Calculated properties

With DD-PBE0, we obtain for F_O in low-density a-InGaZnO4 (5.53 g/cm³) (averaged across sites) (remark: a learned potential made the glass; not checked against measurements) an O vacancy filling energy relative to ½F2 (q = 0 empty, q = +1 filled, EF at the CBM, negative if exothermic) of -3.93 eV and an O vacancy filling energy relative to ½F2 (q = +2 empty, q = +1 filled, EF at the CBM, negative if exothermic) of -5.13 eV.
Calculations on S on O's site next to Sr on Hf's site in monoclinic HfO2 (P21/c) (charge +4, at a 3-fold site of O, C1 symmetry, local vibrational mode: the 3rd highest of 3, mainly a stretch of O-S) with r2SCAN (remark: may lie within the host's longitudinal optical band) yield a fraction of the mode's kinetic energy on one O atom 1.56 Å from the defect S atom of 0.54 and a fraction of the mode's kinetic energy localized on the defect's S atom of 0.34.
Calculations on H in an interstitial position in MgO (Fm-3m, no. 225) (defect charge -1, concentration 1e20 cm⁻³, carrier-phonon scattering not included) with r²SCAN + T-matrix and Boltzmann transport (remark: this method missed its lab check on dopants that give free carriers; the defect's scattering is probably a little low) yield an average phonon-defect scattering rate at 2 THz due to force-constant changes only of 8.4 ns⁻¹, an average phonon-defect scattering rate at 3 THz due to force-constant changes only of 51 ns⁻¹, an average phonon-defect scattering rate at 4 THz due to force-constant changes only of 150 ns⁻¹, an average phonon-defect scattering rate at 6 THz due to force-constant changes only of 290 ns⁻¹, an average phonon-defect scattering rate at 8 THz due to force-constant changes only of 150 ns⁻¹ and an average phonon-defect scattering rate at 12 THz due to force-constant changes only of 150 ns⁻¹.
With PBEsol, we obtain for Pca2₁ Hf0.5Zr0.5O2 with 3.12% Si on the cation sites (fully relaxed, single Zr16Hf15SiO64 SQS) an εr^S (static, mean) of 24.3, a static relative permittivity εr along the long axis a at constant strain of 21.4, a clamped static relative permittivity along b of 26.2 and a static relative permittivity εr along the polar c-axis at constant strain of 25.3.
With ωB97M-V/SMD//B3LYP-D4, we obtain for the aqueous cleavage of the Ge-H bond of Ge(GeH3)3-H (a cluster model of germanium) by HF (3 further explicit waters, etchant at 1 mol/L, direct path with no adduct) (remark: this method missed its lab check) a complexation free energy at 25 °C (reactant complex minus separated reactants) of 24.9 kJ/mol, a ΔG(separated reactants → TS) at 25 °C for Ge–H rupture accompanied by Ge–F formation and H transfer of 148.5 kJ/mol and a ΔG of the product complex vs. separated reactants (25 °C) of 19.8 kJ/mol.
With RPBE//rev-vdW-DF2, we obtain for Al(Me-amd)Cl* → AlCl* + Me-amd* on the Al/Co-terminated CoAl(110) surface (Me-amd: N,N'-dimethylacetamidinate) (remark: this method puts whole depositions too far uphill) a reaction energy with each species adsorbed separately of 0.30 eV.
With ωB97M-V//r²SCAN+rVV10, we obtain for SiH3(NiPr2) on bare alpha-Al2O3(0001) (undissociated, 0.73 molecules/nm²) (remark: not checked against measurements; at best metastable, as a reacted form is lower in r2SCAN+rVV10) a ΔE_ads (negative means binding) of -2.05 eV.
With PBE0-D3(BJ) on r²SCAN+rVV10 geometries, we obtain for the reaction Zr-O + NH3 → Zr-NH2 + H-O of one molecule with one Zr-O bond in ZrO2 (amorphous) (attack on Zr bonded to 7 O, cleaving one typical 2.02 Å bond to O that links 3 Zr, at 107° and 145° to that bond) (remark: a learned potential made the glass; the attacked bond doesn't fully break) a calculated zone-center band gap of the transition-state supercell of 5.72 eV and a calculated zone-center band gap of the reacted supercell of 5.62 eV.